With transition-state theory on HSE06-D3(BJ)//r2SCAN+rVV10, we obtain for the reaction O-H* + HfCl4 → O-HfCl3* + HCl at a full inhibitor layer of aniline (bound by aniline + OH* → C6H6N* + H2O; 4.6 per nm²), less one molecule per cell, on OH-covered m-HfO2(-111) (terminal hydroxyls: 2.3 nm⁻², bridging hydroxyls: 2.3 nm⁻²) (1.31 nm² slab cell, gas phase at 10 Pa) (remark: not checked against measurements; with estimated vibrations) a log10 of the surface reaction rate constant relative to the adsorbed state, k in s⁻¹, T = 250 °C of 5.7.
Calculations on the reaction O-H* + MoCl5 → O-MoCl4* + HCl at a full inhibitor layer of phenol (bound by phenol + OH* → C6H5O* + H2O; 4.1 per nm²), less one molecule per cell, on a-SiO2 (4.1 OH/nm²) (1.45 nm² slab cell, gas phase at 10 Pa) with transition-state theory on rev-vdW-DF2//r2SCAN+rVV10 (remark: not checked against measurements; one patch of a glass that a learned potential made; the slab has a lower form; with estimated vibrations) yield a log10 of the surface reaction rate constant relative to the adsorbed state, k in s⁻¹, T = 400 °C of -5.1.
With transition-state theory on rev-vdW-DF2//r2SCAN+rVV10, we obtain for the reaction [C4H9S]* + Mo(MeCp)(CO)2(NO) → MeCp* + [C4H9S]Mo(CO)2(NO) (Mo(MeCp)(CO)2(NO) = dicarbonyl(methylcyclopentadienyl)(nitrosyl)molybdenum) at a full inhibitor layer of butanethiol (bound by BuSH → C4H9S* + ½ H2; 6.1 per nm²), less one molecule per cell, on bare W(110) surface (1.48 nm² slab cell, gas phase at 10 Pa) (remark: not checked against measurements; from a constrained structure, not a true saddle; the reference layer relaxed to a lower form; with estimated vibrations) a log10 of the surface reaction rate constant relative to the adsorbed state, k in s⁻¹, T = 250 °C of -22.2.
Calculations on the reaction Si(OH)(OtBu)3 → Si(OH)(OtBu)2* + OtBu* (Si(OH)(OtBu)3 = tris(tert-butoxy)(hydroxy)silane) at a full inhibitor layer of butanethiol (bound by BuSH → C4H9S* + ½ H2; 5.9 per nm²) on bare Mo(110) surface (1.54 nm² slab cell, gas phase at 10 Pa) with transition-state theory on optB88-vdW//r2SCAN+rVV10 (remark: not checked against measurements; a structure isn't fully relaxed; a surface atom is drawn up, over an unknown barrier; from a constrained structure, not a true saddle; with estimated vibrations) yield a log10 of the surface reaction rate constant relative to the adsorbed state, k in s⁻¹, T = 250 °C of -85.9.
Calculations on the reaction Ru(tmm)(CO)3 → Ru(tmm)(CO)2* + CO* (Ru(tmm)(CO)3 = tricarbonyl(trimethylenemethane)ruthenium) at a full inhibitor layer of octylphosphonic acid (bound by OctPO3H2 → PC8H18O3* + ½ H2; 5.7 per nm²) on bare Ru(0001) surface (1.57 nm² slab cell, gas phase at 10 Pa) with transition-state theory on optB88-vdW//r2SCAN+rVV10 (remark: not checked against measurements; a surface atom is drawn up, over an unknown barrier; an inhibitor lifts off the surface, over an unknown barrier; from a constrained structure, not a true saddle; includes a rearrangement of the surface; other bonds change too; the top may be a constrained point on the way into the layer; with estimated vibrations) yield a log10 of the surface reaction rate constant relative to the adsorbed state, k in s⁻¹, T = 250 °C of -58.0.
Calculations on the reaction [C8H17S]* + Ru(tmm)(CO)3 → [C8H17S]Ru(tmm)(CO)2* + CO (Ru(tmm)(CO)3 = tricarbonyl(trimethylenemethane)ruthenium) at a full inhibitor layer of 1-octanethiol (bound by OctSH → C8H17S* + ½ H2; 6.1 per nm²) on bare Cu(111) surface (1.48 nm² slab cell, gas phase at 10 Pa) with transition-state theory on rev-vdW-DF2//r2SCAN+rVV10 (remark: not checked against measurements; from a constrained structure, not a true saddle; with estimated vibrations) yield a log10 of the surface reaction rate constant relative to the adsorbed state, k in s⁻¹, T = 250 °C of -78.6.
With transition-state theory on rev-vdW-DF2//r2SCAN+rVV10, we obtain for the reaction Mn(iPr-amd)2 → Mn(iPr-amd)* + iPr-amd* (Mn(iPr-amd)2 = bis(N,N'-diisopropylacetamidinato)manganese) at a full inhibitor layer of aniline (bound by aniline → C6H6N* + ½ H2; 4.5 per nm²) on bare TiN(100) surface (1.78 nm² slab cell, gas phase at 10 Pa) (remark: not checked against measurements; a structure isn't fully relaxed; a surface atom is drawn up, over an unknown barrier; from a constrained structure, not a true saddle; with estimated vibrations) a log10 of the surface reaction rate constant relative to the adsorbed state, k in s⁻¹, T = 250 °C of -61.9.